Computed values

SCAN0 gives ordered Cs₂KSb₀.₅P₀.₅ (#187) a calculated min. direct gap of 1.562 eV.

PBEsol0 predicts that Fe3AlInSi3 (P-1) (+1% biaxial strain in the (001) plane) (remark: doubtful) has a calculated electronic band gap of 1.54 eV.

HSE06 gives Na₂CoF₂Cl₂ (#12) (magnetic moments in a 90° spiral) (remark: doubtful) a calculated electronic band gap of 4.65 eV.

AK13 gives Rb₂NaNF₆ (#225) (with the lattice vectors of Cs₂NaNF₆) an electron effective mass m* of 3.98 m_0.

GW (G0W0@r²SCAN) predicts that Sr₂In₂Se₅ (#46) has a calculated electronic band gap of 0.98 eV.

r²SCAN+D3(BJ) gives C₉H₈BrNO₂ (#2) (at 4 gigapascals) (remark: doubtful: the cell isn't fully relaxed) a calculated electronic band gap of 1.65 eV.

r2SCAN predicts that Li₂BaCrO₄ (#121) (with the lattice vectors of Li₂SrCrO₄) has a magnetic moment per atom of 0.25 μ_B/atom.

HSE06+D3 gives Hf₂Sn₃S₂Se₈ (#156) (+3% equibiaxial strain in (0001)) a calculated min. direct gap of 1.749 eV, a strain energy of 19.34 meV per atom and a direction-averaged in-plane stress σip (positive for tension) of 3.789 GPa.

r2SCAN gives VNi₃Se₄ (#111) (+1% equibiaxial strain in (001)) an out-of-plane strain normal to (001) of -0.625 %.

SevenNet-0 (machine-learned potential) gives CuBiO₂ (#71) an E_form of -0.92 eV atom⁻¹.

r²SCAN+rVV10 gives TiV₂W (#71) a calculated electronic band gap of 0.00 eV.

HSE06 gives BeZn3Se4 (P-43m) an electron effective mass m* of 0.16 m_0.

BEEF-vdW predicts that LiSmAg2P2 (P-3m1) (remark: doubtful: it includes the strain energy of another functional's geometry) has an E_form of -0.55 eV atom⁻¹.

r2SCAN predicts that Sr₂LaRuO₆ (#2) (with the lattice vectors of Ba₂LaRuO₆) has an average nearest-neighbour interatomic distance of 2.152 Å and an average nearest-neighbor distance at the 12-coordinate Sr site of 3.055 Å.

MACE-MPA-0 (machine-learned potential) gives Co₃Si (#221) a B0 of 235 GPa.

PBEsol gives Hf2TaB6 (P6/mmm) (remark: without LO-TO splitting) a highest optical phonon frequency at Γ of 837 cm-1.

MACE-MPA-0 (machine-learned potential) predicts that TiNi3 (Fm-3m) (remark: without LO-TO splitting) has a highest optical phonon frequency at Γ of 223 cm-1.

LDA predicts that MgYRh₂Ge₂ (#164) has an E_form of -0.83 eV atom⁻¹.

SCAN predicts that YLuCr₂O₈ (#119) (treated as non-magnetic) (remark: doubtful: it includes the strain energy of another functional's geometry) has a total energy with respect to the ferromagnetically initialized calculation of 443.3 meV per Cr atom.

LAK predicts that ordered Sn₀.₄Si₀.₂Ge₀.₄ (#8) (remark: doubtful: the gap is so narrow that the bands may be crossed or inverted) has a calculated min. direct gap of 0.100 eV.

PET-MAD-S 1.6 (machine-learned potential) gives ordered ScAgCuIn₀.₅Ga₀.₅ (#115) an elastic stiffness coefficient c44 of 53.33 GPa, a ν (Hill average) of 0.343, a longitudinal sound speed in the polycrystalline material of 4.191 km/s, a transverse elastic wave velocity in the polycrystal of 2.047 km/s and a Debye temperature from elastic constants of 266.8 K.

rev-vdW-DF2 predicts that Ni₆BBi₂ (#225) has a volume per atom of 13.2 A^3/atom.

r2SCAN predicts that Rb₂TaSBr₅ (#107) has a volume per atom of 32.7 A^3/atom.

PBEsol gives NaTaO₂ (#194) an elastic stiffness coefficient c13 of 59.77 GPa, an elastic stiffness coefficient c33 of 262.5 GPa, an elastic stiffness coefficient c44 of 81.27 GPa, a ν (Hill average) of 0.222, a longitudinal sound speed in the polycrystalline material of 5.934 km/s and a transverse elastic wave velocity in the polycrystal of 3.549 km/s.